Computed values

DFT (r2SCAN) run on Ti2VGe6 (C222), (001) surface, 13.4 Å film finished: surface formation energy = 1.58 J m⁻²
HISS run on cesium lithium bismuth bromide CsLi2BiBr6 (R-3), (11-20) surface, 6.9 Å slab (remark: doubtful: it includes the strain energy of another functional's geometry) finished: surface formation energy = 0.11 J m⁻²
hybrid DFT (HSE06) run on titanium iron nitride Ti3FeN (Cmcm), (110) surface, 5.7 Å slab (remark: doubtful: it includes the strain energy of another functional's geometry) finished: surface formation energy = 2.48 J m⁻²
DFT (r2SCAN) run on RuIr2Co2 (R-3m), (0001) surface, 10.5 Å film finished: surface formation energy = 1.78 J m⁻²
SG4 run on zirconium titanium vanadium nitride ZrTi2V2N5 (I4/mmm), (110) surface, 8.5 Å slab (remark: doubtful: it includes the strain energy of another functional's geometry) finished: surface formation energy = 1.28 J m⁻²
DFT (LDA) run on uranium iridium silicide UIrSi3 (I4mm), (100) surface, 8.2 Å slab finished: surface formation energy = 1.71 J m⁻²
HISS run on palladium nickel germanide PdNiGe2 (P2_1/m), (010) surface, 5.3 Å slab (remark: doubtful: it includes the strain energy of another functional's geometry) finished: surface formation energy = 1.31 J m⁻²
SevenNet-l3i5 (machine-learned potential) run on hafnium palladium silicide Hf2PdSi2 (C2/m), (100) surface, 13.4 Å slab finished: surface formation energy = 1.75 J m⁻²
mBEEF run on iron titanium silicide FeTi2Si2 (C2/m), (010) surface, 7.5 Å slab (remark: doubtful: it includes the strain energy of another functional's geometry) finished: surface formation energy = 2.33 J m⁻²
PET-OMat-S (machine-learned potential) run on ZrMoGe (Pnma), (001) surface, 4.1 Å film finished: surface formation energy = 2.04 J m⁻²
vdW-DF2 run on lanthanum zinc silicide LaZn3Si (I4mm), (100) surface, 6.2 Å slab (remark: doubtful: it includes the strain energy of another functional's geometry) finished: surface formation energy = 1.08 J m⁻²
hybrid DFT (HSE06) run on Sc-Rh-Pd-Au compound Sc4RhPd2Au (R-3m), (10-10) surface, 4.0 Å slab (remark: doubtful: it includes the strain energy of another functional's geometry) finished: surface formation energy = 1.45 J m⁻²
DFT (r2SCAN) run on Hf-Ni-Sn compound Hf2Ni2Sn (P4_2/mnm), (101) surface, 9.7 Å slab finished: surface formation energy = 1.81 J m⁻²
DFT (PBEsol) run on Ti-Au-Al compound TiAu2Al (P4/mmm), (110) surface, 8.6 Å slab finished: surface formation energy = 1.29 J m⁻²
DFT (PBEsol) run on titanium cobalt phosphide TiCoP (Pnma), (010) surface, 3.5 Å slab finished: surface formation energy = 2.78 J m⁻²
DFT (PBEsol) run on TaPt5 (C2/m), (110) surface, 14.1 Å film finished: surface formation energy = 2.50 J m⁻²
PET-OMat-S (machine-learned potential) run on La3Pt3Ni (Imm2), (100) surface, 10.1 Å film finished: surface formation energy = 0.96 J m⁻²
DFT (PBEsol) run on lanthanum copper oxide LaCuO3 (Ama2), (010) surface, 19.0 Å slab finished: surface formation energy = 0.99 J m⁻²
PBEsol+D3(BJ) run on strontium silver gallium germanide SrAg2GaGe (I4mm), (100) surface, 9.0 Å slab (remark: doubtful: it includes the strain energy of another functional's geometry) finished: surface formation energy = 1.36 J m⁻²
DFT (PBEsol) run on Ti-Pt-Pd compound Ti2Pt2Pd (P4/mbm), (100) surface, 10.9 Å slab finished: surface formation energy = 2.32 J m⁻²
DFT (PBEsol) run on Nb4Ru5Zn (P4/mmm), (110) surface, 8.9 Å film finished: surface formation energy = 2.20 J m⁻²
DFT (PBEsol) run on Mo3Ge2Si4(101) (I4/mmm), 9.6 Å slab finished: surface formation energy = 2.55 J m⁻²
hybrid DFT (HSE06) run on Lu2MoO6 (I-42m), (101) surface, 15.4 Å film finished: surface formation energy = 0.82 J m⁻²
DFT (PBEsol) run on La-Pt-Cu compound La3PtCu (C2/m), (010) surface, 8.1 Å slab finished: surface formation energy = 1.09 J m⁻²